Computed values

adsorbed SiIOH on Si-terminated Mo₅Si₃(110) by r2SCAN+rVV10//rev-vdW-DF2 (remark: the same calculation in rev-vdW-DF2 missed its lab check) -> ΔE_form (ref. H₂O(g), SiH₄(g), HI(g), H₂(g)) -2.78 eV
Al adatom on CuAl(201̄) (C2/m, Al/Cu termination), ideal cut, cell with β = 125° by RPBE + transition-state theory with r2SCAN vibrations (remark: the same calculation in r2SCAN missed its lab check on pure metals' adatoms; another, rearranged cut of this plane is lower; this ideal face wouldn't be stable in equilibrium) -> log10 of the defect diffusivity along [01̄0] in cm²/s at 300 °C -8.1
BN (F4̄3m, no. 216), native nitrogen interstitial, charge 0, spin 1/2, about D2 symmetry, nucleus: B with 4 N at 1.55 to 1.56 Å, 6.03 Å from the atom with the most spin, mean of 4 alike by HSE06 (remark: in a test radical the isotropic part was over 25% off the all-electron value) -> smallest-magnitude ¹¹B A-tensor principal component 1.63 MHz, boron-11 HFC principal value (second largest in magnitude) 1.73 MHz, largest-magnitude principal value of the ¹¹B hyperfine tensor 1.94 MHz, core-polarization contribution to the ¹¹B isotropic hyperfine coupling constant -0.03 MHz
an O vacancy with added N near the interface of amorphous Al2O3 on amorphous In3GaZn2O8, 0.4 Å into the amorphous Al2O3 from interface 2 by HSE06 (remark: one site in one model) -> total spin moment in charge state -1 0.00 Bohr magnetons, minimum bond length at the N atom (N–Al bond), charge state -1 1.806 Å, IAO-based partial atomic charge on N at total charge -1 -1.07 e
gas-phase reaction Mo(NEt2)6 → Mo(NHEt)(NEt2)5 + C2H4 by ωB97M-V//PBE0-D3(BJ) (remark: not checked against measurements; a species has a lower, rearranged form) -> reaction enthalpy ΔH_r at T = 298 K 41.3 kJ/mol, Gibbs free energy of reaction at 298 K and 1 bar -15 kJ/mol, Gibbs free energy of reaction at 500 K and 1 bar -54 kJ/mol, Gibbs free energy of reaction at 700 K and 1 bar -91 kJ/mol
diamond cubic Si, gold-boron pair (Au_Si–B_Si), charge +1, spin 1/2, about C3v symmetry, nucleus: Si with 4 Si at 2.35 to 2.36 Å, 5.74 Å from the atom with the most spin, mean of 3 alike by HSE06 (remark: sensitive to the k-mesh; the isotropic part lacks core polarization) -> ²⁹Si isotropic hyperfine coupling constant -5.49 MHz, anisotropic part b of the silicon-29 hyperfine interaction (where A∥ = a + 2b) -1.63 MHz
gas-phase dissociation Ru(allyl)Br → Ru(allyl) + Br by PBE0-D3(BJ)//ωB97X-D3(BJ) (remark: not checked against measurements) -> ΔE_diss(0 K) 3.69 eV
free-standing Hf₀.₅Zr₀.₅O₂ slab (parent phase: non-polar orthorhombic Pbcn, orientation: (111), cation layers: 3), clean slab, Hf and Zr on alternating planes, indexed to a 4.9 × 5.7 × 5.2 Å bulk cell by r2SCAN+rVV10 (remark: not checked against measurements; it may have no barrier to the lower form; only metastable; the k-mesh can miss a band edge) -> electron affinity (E_vac − bulk E_C), higher-E_vac face 2.59 eV, electron affinity from the bulk CBM at the surface with the lower vacuum level 2.49 eV